Computed values

Calculations on the Ruddlesden-Popper phase Sr$_4$Ti$_3$O$_{10}$ with 1 Al-for-Ti and 1 Nb-for-Ti substitutions per 2 formula units (lowest arrangement found, stress-free, space group Cmmm, the ideal Ruddlesden-Popper cell's axes a ≤ b, single domain at 0 K and fixed strain) with PBEsol (remark: the same calculation in r2SCAN+rVV10 missed its lab check; its symmetry isn't settled) yield a Tr(ε$_{static}$)/3 of 76.4, a static dielectric constant along a of 101, a static κ along the b axis of 101 and a static ε$_r$ along c of 28.0.

Calculations on the polar Pca2₁ phase of HfO$_2$ with 3.12 cat.% Mg and compensating vacancies on 1.56% of O sites ((111) film, in-plane biaxial strain -2%, a single quasi-random Hf$_{31}$MgO$_{63}$ configuration) with PBEsol (remark: not checked against measurements) yield a direction-averaged clamped-strain static permittivity of 21.1, a clamped out-of-plane dielectric constant of the film (static) of 22.8, an ε$_∞$ (mean) of 5.07, an ε$_a$ at fixed strain (static, long axis) of 18.8, a static dielectric constant along b at fixed strain of 22.5 and a static relative permittivity ε$_r$ along the polar c-axis at constant strain of 22.0.

Calculations on the polar Pca2₁ phase of HfO$_2$ with 6.25 cat.% Sc and compensating vacancies on 1.56% of O sites ((001) film, in-plane biaxial strain +3%, a single quasi-random Hf$_{30}$Sc$_2$O$_{63}$ configuration) with r2SCAN (remark: not checked against measurements) yield a direction-averaged clamped-strain static permittivity of 26.4, a clamped out-of-plane dielectric constant of the film (static) of 27.7, an ε$_∞$ (mean) of 4.63, an ε$_a$ at fixed strain (static, long axis) of 20.4, a static dielectric constant along b at fixed strain of 31.0 and a static relative permittivity ε$_r$ along the polar c-axis at constant strain of 27.7.

Calculations on SrSnO$_3$ with the perovskite structure (film orientation: (111), biaxial strain: -2%, SG: P21/c, axes: pseudocubic a ≤ b ≤ c, T: 0 K, single domain, constant strain) with PBEsol (remark: not checked against measurements) yield a Tr(ε$_{static}$)/3 of 15.5, a through-thickness static relative permittivity of 16.7, a static dielectric constant along a of 16.0, a static κ along the b axis of 15.3 and a static ε$_r$ along c of 15.3.

With r2SCAN+rVV10, we obtain for monoclinic P21/c ZrO$_2$ with 9.38% cation-site Mn doping and 4.69% of O sites vacant for charge compensation (no applied stress, one SQS realization with cell contents Zr$_{29}$Mn$_3$O$_{61}$) a direction-averaged clamped-strain static permittivity of 18.9, a lowest principal static dielectric constant at constant strain of 16.4, a median principal value of the static relative permittivity tensor, constant strain of 19.5 and a maximum principal static dielectric constant, strain-clamped of 20.7.

Calculations on tetragonal Hf$_{0.5}$Zr$_{0.5}$O$_2$ (P42/nmc) (epitaxially strained to the (001) plane of the polar phase at -2% biaxial strain, in its own lowest-energy orientation, single Hf$_{16}$Zr$_{16}$O$_{64}$ SQS) with PBEsol (remark: the same calculation in r2SCAN+rVV10 missed its lab check; functionals disagree widely) yield a direction-averaged clamped-strain static permittivity of 60.5, a static ε$_{zz}$ at fixed strain (z along both the film normal and the fourfold axis) of 18.5, a lowest principal static dielectric constant at constant strain of 18.5, a median principal value of the static relative permittivity tensor, constant strain of 67.7 and a maximum principal static dielectric constant, strain-clamped of 95.4.

With r2SCAN, we obtain for t-phase Hf$_{0.5}$Zr$_{0.5}$O$_2$ (P42/nmc) with 6.25% La (cation-site basis) and 1.56% compensating O vacancies (O-site basis) (epitaxially strained to the (111) plane of the polar phase at +1% biaxial strain, in its own lowest-energy orientation, single Hf$_{15}$Zr$_{15}$La$_2$O$_{63}$ SQS) (remark: the same calculation in r2SCAN+rVV10 missed its lab check; the tetragonal cell is distorted, and is tetragonal only on average) a direction-averaged clamped-strain static permittivity of 34.9, a clamped out-of-plane static dielectric constant, with the fourfold axis tilted about 55° from the normal of 30.2, a lowest principal static dielectric constant at constant strain of 20.9, a median principal value of the static relative permittivity tensor, constant strain of 35.8 and a maximum principal static dielectric constant, strain-clamped of 47.9.

Calculations on polar orthorhombic (Pca21) HfO2 ((011) film at 0% biaxial strain) with PBEsol (remark: not checked against measurements) yield a direction-averaged clamped-strain static permittivity of 22.3, a clamped out-of-plane dielectric constant of the film (static) of 23.4, an ε$_∞$ (mean) of 5.14, an ε$_a$ at fixed strain (static, long axis) of 19.9, a static dielectric constant along b at fixed strain of 24.7 and a static relative permittivity ε$_r$ along the polar c-axis at constant strain of 22.2.

Calculations on perovskite SrTiO$_3$:Ba (3 Ba_Sr per 4 f.u.) (lowest arrangement found, (111) film clamped to the lattice of SrRuO3, space group Pm, pseudocubic axes a ≤ b ≤ c, single domain at 0 K and fixed strain) with LDA (remark: the same calculation in r2SCAN+rVV10 missed its lab check; functionals disagree over twofold along one direction; for one orientation of the dopants; the cell is polar, so this may be a frozen ferroelectric's response; omits the quantum motion that keeps real SrTiO3 non-polar) yield a Tr(ε$_{static}$)/3 of 227, a through-thickness static relative permittivity of 208, a static dielectric constant along a of 260, a static κ along the b axis of 210 and a static ε$_r$ along c of 210.

With PBEsol, we obtain for monoclinic P21/c Hf$_{0.5}$Zr$_{0.5}$O$_2$ with 3.12% cation-site Mg doping and 1.56% of O sites vacant for charge compensation (epitaxially strained to the (111) plane of the polar phase at +2% biaxial strain, in its own lowest-energy orientation, single Zr$_{16}$Hf$_{15}$MgO$_{63}$ SQS) (remark: not checked against measurements) a direction-averaged clamped-strain static permittivity of 20.4, a clamped static out-of-plane κ for a long axis about 55° and a 2-fold axis about 55° to the film normal, the normal lying in the obtuse angle of 21.3, an ε$_∞$ (mean) of 5.22, a lowest principal static dielectric constant at constant strain of 17.0, a median principal value of the static relative permittivity tensor, constant strain of 21.6 and a maximum principal static dielectric constant, strain-clamped of 22.4.

With LDA, we obtain for rutile TiO$_2$ with 3 Ti replaced by Si in a supercell of 8 formula units (one quasi-random cell, stress-free, space group C2/m, the ideal rutile cell's axes a ≤ b, single domain at 0 K and fixed strain) (remark: the same calculation in r2SCAN+rVV10 missed its lab check; functionals give different space groups; undoped rutile TiO2 comes out much too soft) a Tr(ε$_{static}$)/3 of 44.6, a static dielectric constant along a of 47.8, a static κ along the b axis of 47.8 and a static ε$_r$ along c of 38.1.

Calculations on monoclinic (P21/c) ZrO2 with La on 6.25% of the cation sites and compensating vacancies on 1.56% of the O sites (clamped to the polar phase's (001) plane at 0% biaxial strain, in its own lowest orientation, one quasi-random Zr30La2O63 cell) with r2SCAN (remark: not checked against measurements) yield a direction-averaged clamped-strain static permittivity of 21.1, a static relative permittivity perpendicular to the film plane, strain held fixed, long axis along the normal and twofold axis lying in the plane of 17.8, an ε$_∞$ (mean) of 4.85, a lowest principal static dielectric constant at constant strain of 17.5, a median principal value of the static relative permittivity tensor, constant strain of 22.8 and a maximum principal static dielectric constant, strain-clamped of 23.1.

Calculations on P42/nmc-phase Hf$_{0.5}$Zr$_{0.5}$O$_2$ with 6.25% La and 3.12% Si cation substitution, compensated by vacancies on 1.56% of the O sites (no applied stress, one SQS realization with cell contents Zr$_{15}$Hf$_{14}$La$_2$SiO$_{63}$) with HSE06 (remark: the same calculation in r2SCAN+rVV10 missed its lab check; the tetragonal cell is distorted, and is tetragonal only on average) yield a direction-averaged clamped-strain static permittivity of 35.8, a lowest principal static dielectric constant at constant strain of 22.4, a median principal value of the static relative permittivity tensor, constant strain of 41.4 and a maximum principal static dielectric constant, strain-clamped of 43.5.

Calculations on (Y, Al) co-substituted perovskite CaTiO$_3$ (3 Y on Ca sites and 3 Al on Ti sites per 8 formula units) (single stress-free SQS, space group P1, pseudocubic axes a ≤ b ≤ c, single-domain response at 0 K and constant strain) with r2SCAN+rVV10 with PBEsol's Born charges and ε∞ (remark: this method missed its lab check; the perovskite cell's tilts and polarity may come from its cation order; the cell is polar, so this may be a frozen ferroelectric's response; r2SCAN+rVV10 overestimates undoped CaTiO3's permittivity) yield a Tr(ε$_{static}$)/3 of 53.0, a static dielectric constant along a of 56.2, a static κ along the b axis of 64.7 and a static ε$_r$ along c of 38.0.

With LDA, we obtain for the polar Pca2₁ phase of ZrO$_2$ with 3.12 cat.% Mg and compensating vacancies on 1.56% of O sites ((001) film, in-plane biaxial strain +1%, a single quasi-random Zr$_{31}$MgO$_{63}$ configuration) (remark: not checked against measurements) a direction-averaged clamped-strain static permittivity of 25.3, a clamped out-of-plane dielectric constant of the film (static) of 26.9, an ε$_∞$ (mean) of 5.41, an ε$_a$ at fixed strain (static, long axis) of 21.6, a static dielectric constant along b at fixed strain of 27.5 and a static relative permittivity ε$_r$ along the polar c-axis at constant strain of 26.9.

With LDA, we obtain for t-phase HfO$_2$ (P42/nmc) with 3.12% Ca (cation-site basis) and 1.56% compensating O vacancies (O-site basis) (epitaxially strained to the (001) plane of the polar phase at 0% biaxial strain, in its own lowest-energy orientation, single Hf$_{31}$CaO$_{63}$ SQS) (remark: the same calculation in r2SCAN+rVV10 missed its lab check; linear only in small fields; functionals disagree widely) a direction-averaged clamped-strain static permittivity of 71.9, a clamped out-of-plane static dielectric constant with the c axis lying in the film plane of 100.8, a lowest principal static dielectric constant at constant strain of 19.5, a median principal value of the static relative permittivity tensor, constant strain of 94.1 and a maximum principal static dielectric constant, strain-clamped of 102.1.